A neutral Y vacancy (next to 3 P and 3 S) in Y$_8$CP$_3$S$_4$ [R$\bar{3}$m, No. 166] (32-atom cell, μ$_i$ = μ$_i$(pure element)) was studied in OFR2 (remark: doubtful: it includes the strain energy of another functional's geometry), where its formation energy E$_f$ equals 3.4 eV.

A neutral B-on-Si antisite in Fe6BSi2 [P31m] (27-atom cell, from the pure elements) was studied in r2SCAN+rVV10, where its formation energy E$_f$ equals 0.7 eV.

Within HSE, Rb$_2$NiCl$_5$ [I4mm, No. 107] is found to have a total magnetic moment per atom of 0.1 μB per atom.

Mg replacing Ag in PtPd$_9$Ag$_2$ [P4/mmm, No. 123] (1 out of 4) was studied in SevenNet-l3i5 (machine-learned potential), where its energy of substitution equals -2.0 eV.

Y$_6$N$_5$F(010) [C2/m, No. 12] (slab thickness = 15.5 Å) was studied in r²SCAN, where its near-Fermi-level density of states (DOS, window half-width ≈ 0.2 eV) equals 0.212 states/eV per atom.

NbTa$_7$Mo [Imm2, No. 44] was studied in r²SCAN, where its mean atomic volume equals 18 A^3/atom.

CoNiCu$_3$Al$_5$(110) [P4mm, No. 99] (slab thickness = 8.2 Å) was studied in HSEsol (remark: doubtful: it includes the strain energy of another functional's geometry), where its surface formation energy equals 1.6 J/m2.

TiNb$_5$Ge$_2$ [Amm2, No. 38] was studied in HSE12s, where its computed E$_{gap}$ equals 0.0 eV.

Ge replacing Bi (site 2 of 2) in KNaBi$_2$Ti$_4$O$_{12}$ [Amm2, No. 38] (1 out of 4) was studied in r²SCAN, where its computed widest band gap in the vicinity of the Fermi level equals 1.123 eV and its computed energy separation between the highest filled and lowest empty states equals 1.123 eV.

Within GGA-PBEsol, W$_2$Nb$_2$VCr$_3$C$_6$ [Pm, No. 6] (remark: doubtful: the cell and its end members may not have kept one structure) is found to have a ΔE$_{mix}$ vs. R3m WNbV$_2$C$_3$ and R3m WNbCr$_2$C$_3$ of -26.24 meV per atom.

Within GGA-PBEsol, a (110) film of Pd2AuZn (about 9 Å thick) is found to have a length of lattice vector a of 4.388 Å, a lattice parameter b of 6.206 Å, a mean nearest-neighbor separation of 2.640 Å and a distance between the outermost atomic planes of 7.047 Å.

Pt replacing Ta in calcium pyrotantalate [Fd$\bar{3}$m, No. 227] (1 out of 8) was studied in PBEsol0 (remark: doubtful: the k-mesh, or the interpolation on it, may be too coarse), where its computed energy separation between the highest filled and lowest empty states equals 0.186 eV.

Within HSE12s+SOC, LuPtP [P$\bar{6}$m2, No. 187] is found to have a computed E$_{gap}$ of 0.0 eV.

Within HISS, BaLaAu$_4$(11$\bar{2}$0) [P6/mmm, No. 191] (slab thickness = 7.1 Å) (remark: doubtful) is found to have a work function φ of 3.4 eV.

Sn substituting for Ga (4-fold site) in Ca2AgGa3Ge4 [C222] (1 in 9) was studied in GGA-PBEsol, where its average of the 4 shortest interatomic distances from the doping site equals 2.829 Å and its relative variation of the volume per atom equals 1.855 %.

Within HSE, bismuth sulfide [R$\bar{3}$c, No. 167] is found to have a computed E$_{gap}$ of 1.7 eV. Experiment gives Bi2S3 (orthorhombic, Pnma) a band gap of 1.25 eV.

Within r2SCAN+rVV10, a sheet of HfSnPtS6 [P312] (2 layers) is found to have a cleaving energy of 0.3 J/m2.

A (0001) surface slab of Pt$_3$Zn$_2$ (thickness ≈ 11 Å, indexed as {111} in the underlying cubic cell) was studied in DFT-LDA, where its near-Fermi-level density of states (DOS, window half-width ≈ 0.2 eV) equals 0.495 states/eV per atom.

A sheet of In2Ga2Se5Te [Cm] (1 layer) was studied in rVV10, where its directionally averaged hole effective mass (harmonic mean) equals 0.392 m0.

Within GGA-PBEsol, YAgSeTe [C2/m] is found to have a computed E$_{gap}$ of 1.4 eV.

Within r²SCAN, Y4AgSeS2 [P2/m] is found to have a length of lattice vector a of 6.958 Å, a lattice parameter b of 3.963 Å and a c-axis lattice parameter of 7.050 Å.

Co replacing Ni in YNi$_3$Cu$_2$ [P6/mmm, No. 191] (1 out of 18) was studied in DFT-LDA, where its near-Fermi-level density of states (DOS, window half-width ≈ 0.4 eV) equals 0.800 states/eV per atom, its DOS spin polarization near E$_F$ equals -5.06 %, its total spin moment m$_s$ of the cell equals 0.848 μ_B and its maximum site-projected spin moment equals 0.598 μ_B.

Within rev-vdW-DF2, Pb$_5$Sn$_3$S$_4$Se$_4$ [Pmm2, No. 25] (remark: doubtful: it includes the strain energy of another functional's geometry) is found to have an E$_f$ of -0.6 eV atom⁻¹.

Ru substituting for Fe (site 1 of 3) in FeGa [R-3m] (1 in 13) was studied in vdW-DF2 (remark: doubtful: it includes the strain energy of another functional's geometry), where its energy of substitution equals 0.4 eV.

YScN$_2$(110) [I4$_1$/amd, No. 141] (slab thickness = 6.6 Å) was studied in HSE, where its mean nearest-neighbor separation equals 2.116 Å, its distance between the top and bottom atomic planes of the slab equals 4.952 Å and its minimum interatomic distance equals 2.073 Å.

A (110) film of PdAl2 (about 15 Å thick, with Ga for the outermost Al) was studied in GGA-PBEsol, where its work function φ equals 4.5 eV.

Within GGA-PBEsol, a neutral Ti-on-Al antisite (site 3 of 3) in TiCo$_3$Al$_2$ [Cmmm, No. 65] (simulation box of 36 atoms) is found to have a near-Fermi-level density of states (DOS, window half-width ≈ 0.4 eV) of 0.595 states/eV per atom, a DOS spin polarization near E$_F$ of 20.54 %, a total spin moment m$_s$ of the cell of 6.084 μ_B and a maximum site-projected spin moment of 0.466 μ_B.

Hf$_3$TiBi$_2$P$_2$(11$\bar{2}$0) [P3m1, No. 156] (slab thickness = 5.6 Å) was studied in r²SCAN, where its mean nearest-neighbor separation equals 2.538 Å, its distance between the top and bottom atomic planes of the slab equals 4.779 Å and its minimum interatomic distance equals 2.327 Å.

Within HSE, Se replacing Al (4-fold site) in brownmillerite dicalcium aluminate (1 out of 8) is found to have a length of lattice vector a of 14.87 Å, a lattice parameter b of 5.317 Å, a c-axis lattice parameter of 5.228 Å, an average of the 4 shortest interatomic distances from the doping site of 2.051 Å and a relative variation of the volume per atom of 1.759 %.

A neutral O interstitial in palladium sulfide [P$\bar{3}$m1, No. 164] (+2% biaxial strain in the (0001) plane, 36-atom supercell) was studied in GGA-PBEsol, where its near-Fermi-level density of states (DOS, window half-width ≈ 0.4 eV) equals 0.550 states/eV per atom.

Within DFT-LDA, In$_5$Ga$_3$ [Fmmm, No. 69] (remark: doubtful: it includes the strain energy of another functional's geometry) is found to have an alloy formation energy referenced to the I4/mmm phases of indium and gallium of 35.96 meV per atom.

Within HSE06+D3, an isolated sheet of Sc$_2$CF$_2$ [R$\bar{3}$m, No. 166] (layer count 3) is found to have a cleaving energy of 0.3 J/m2.